Calculations on Al3ZnNi4 (110) in P4/mmm, #123 (6.1 Å slab) with DFT-HSE06 yield a calculated band gap of 0.00 eV.